DFT results

amorphous MoO3 with 4.1 OH per nm² (a model of molybdenum's native oxide), reaction O-[C3H9Si]* + MoO2Cl2 → O-MoOCl2(O[C3H9Si])* at a full inhibitor layer of (dimethylamino)trimethylsilane (bound by SiMe3(NMe2) + H* → SiC3H9* + C2H7N; 2.7 per nm²), less one molecule per cell,, 1.46 nm² cell, gas at 10 Pa by transition-state theory on ωB97M-V//r2SCAN+rVV10 (remark: not checked against measurements; from a constrained structure, not a true saddle; one patch of a glass that a learned potential made; the product can fall back, so it assumes a further step that takes 1 s; with estimated vibrations) => base-10 logarithm of the per-site net rate in s⁻¹ at 250 °C, assuming no competing reactions -15.7, base-10 logarithm of the per-site net rate in s⁻¹ at 400 °C, assuming no competing reactions -14.6, base-10 logarithm of the per-site net rate in s⁻¹ at 550 °C, assuming no competing reactions -14.5
the reaction N2H4* + Br* → NH2NH* + HBr* on Mo(110) precovered with 3.6 Br per nm², 1.12 nm² cell by optB88-vdW//rev-vdW-DF2 (remark: the same calculation in rev-vdW-DF2 missed its lab check on clean surfaces' barriers) => activation energy relative to the separately adsorbed reactants 2.01 eV, reverse barrier referenced to the products adsorbed separately 0.69 eV
the reactant complex of the gas-phase reaction Ru(C2H5)Cp(CO) + Si(NH2)4 → RuH(NHSi(NH2)3)(C2H5)Cp(CO), singlet; second reactant: a molecular model of an amino group; surface modeled: silicon nitride by r2SCAN-D4//ωB97X-D3(BJ) (remark: not checked against measurements) => enthalpy relative to the separated reactants at 298 K -60.4 kJ/mol
SiO₂ (amorphous), one CO2 molecule, at one cell's lowest site, centred 3.17 Å from the nearest atom of the undisturbed glass, closest contact O to O 3.04 Å, at rest by r2SCAN+rVV10 (remark: a learned potential made the glass) => net AIM charge on the molecule -0.01 e, length of the molecule's longest bond 1.171 Å, maximum atomic displacement of the glass 0.05 Å, host strain energy 0.01 eV